DFT results

[DFT-PBE] Mg₃SeTe₂ (P6̄m2, no. 187): volume per atom = 25.1 Å³ per atom
[PBE+D3(BJ)] CuC₅N₃H₄S (P2₁, no. 4), under biaxial strain of +1% in the (001) plane: calculated min. direct gap = 1.265 eV